Compound  System  Functional  Remark  ΔE_ads relative to the clean surface (positive = weaker adsorption) [eV]
NH3 adsorbed at Ru(0001) with 3.1 nm⁻² of pre-adsorbed Me-amd  1.59 nm² cell, Me-amd: N,N'-dimethylacetamidinate  rev-vdW-DF2  this method missed its lab check on clean surfaces; the clean surface's cell may differ in width  0.65